When the gas-phase oxidative addition RuH2(PF3)3 + N2H4 → RuH2(NH2)2(PF3)3 is calculated with ωB97X-D3(BJ), the Hirshfeld atomic charge on ruthenium in reactant 1 is 0.06 e, the interatomic distance of the second reactant's N–N bond involved in the reaction is 1.42 Å, the MBO(N–N) for the reacting bond in the second reactant is 1.08 and the Hirshfeld atomic charge of N at the reaction center in reactant 2 is -0.23 e.
We ran optB88-vdW//rev-vdW-DF2 on SiF4(ads) → SiF3(ads) + F(ads) on NbSi2(10-12) (Si termination, Cl precoverage 5.2 nm⁻²) (1.53 nm² of surface per periodic cell) (remark: the same calculation in rev-vdW-DF2 missed its lab check on clean surfaces' barriers) and found that its forward activation barrier from the adsorbed reactant is 1.13 eV, its reverse barrier height, Eb,rev, from products at infinite separation on the surface is 1.44 eV, its apparent activation energy relative to the gas-phase reactant is 0.79 eV and its change in apparent activation energy relative to the clean surface, both measured from the gas phase is 0.44 eV.
We ran rev-vdW-DF2 on an ordered monolayer of the alcohol C10H5F17O (R-OH → RO* + ½ H2, R = 1H,1H,2H,2H-perfluorodecyl) on bare Cu(111) (3.64 molecules per nm², 2 per cell) (remark: not checked against measurements) and found that its reaction energy per molecule relative to the uncoated surface and gas-phase molecules (negative = favorable) is -0.84 eV, its monolayer formation energy per unit area from the uncoated surface and the gas (negative if favourable) is -3.0 eV/nm² and its bare-substrate work function is 5.05 eV.
When Si2H6* → 2 SiH3* on Br-precovered, Si-terminated Mo3Si(110) (7.4 Br nm⁻²) (1.35 nm² of surface per periodic cell) is calculated with optB88-vdW//rev-vdW-DF2 (remark: the same calculation in rev-vdW-DF2 missed its lab check on clean surfaces' barriers; the layer rearranges into a higher form than its reference, and a lower one may exist; an adsorbed state may be short-lived; the saddle has no imaginary mode on a rigid slab; the saddle is mainly another motion than the bond's breaking), the reverse barrier height, Eb,rev, from products at infinite separation on the surface is 2.50 eV.